Calculated properties

## tetragonal Ca₂AsH (P4/nmm), (100) slab, 8.7-Å-thick slab
r2SCAN results
conduction band minimum below the vacuum level: 1.40 eV